Simulation summary

crystal & system & method & Y–Br bond length [Å] & shortest yttrium–water bond length [Å] & max. yttrium–water bond length r(Y–Ow) [Å] \\
\hline
[YBr(H2O)7]²⁺(aq) & CN = 8, square antiprismatic, total spin 0 & B3LYP-D4/C-PCM with no outer waters & 2.918 & 2.388 & 2.431 \\